First-principles data

A Ga atom (bonded to 4 O; 3.26 Å from the defect) at interstitial H (charge -1; as a hydroxyl; nearest metals In at 2.5 Å, Zn at 2.5 Å, In at 2.8 Å, Ga at 2.9 Å and In at 3.0 Å) in low-density a-InGaZnO₄ (ρ = 4.75 g/cm³) was studied in r2SCAN (remark: such values missed their lab check; a learned potential made the glass; metals trap two of the electrons, and in HSE06 such forms are almost never as stable as charge +1), where its NQCC C_Q for Ga-71 equals 11.2 MHz and its quadrupolar asymmetry equals 0.27.
Within LAK on r2SCAN geometries, a Ga atom (bonded to 5 O; to 6 O without the defect; 3.62 Å from the defect) at interstitial H (charge -1; as a hydroxyl; nearest metals Ga at 2.4 Å, In at 2.5 Å, In at 2.8 Å, Ga at 2.9 Å and Ga at 3.0 Å) in amorphous In-Ga oxide (In:Ga = 1:2) (remark: such values missed their lab check; a learned potential made the glass; it may ionize in a larger cell; metals trap two of the electrons, and in HSE06 such forms are almost never as stable as charge +1) is found to have a NQCC C_Q for Ga-71 of -30.1 MHz.
Within r2SCAN, a Ga atom (bonded to 4 O; 3.48 Å from the defect) at interstitial H (charge +1; as a hydroxyl; nearest metals Zn at 2.3 Å, Zn at 2.4 Å, In at 2.6 Å, In at 2.6 Å and In at 2.8 Å) in In-Ga-Zn oxide (amorphous, 3:1:2 metal atomic ratio) (remark: such values missed their lab check; a learned potential made the glass) is found to have a NQCC C_Q for Ga-71 of 17.4 MHz and a quadrupolar asymmetry of 0.66.
A Ga atom (bonded to 5 O at 1.82 to 2.15 Å) in amorphous In-Ga-Zn oxide (In:Ga:Zn = 2:1:3) (defect-free, quenched sample 2) was studied in r2SCAN (remark: such values missed their lab check; a learned potential made the glass), where its NQCC C_Q for Ga-71 equals -30.3 MHz and its quadrupolar asymmetry equals 0.35.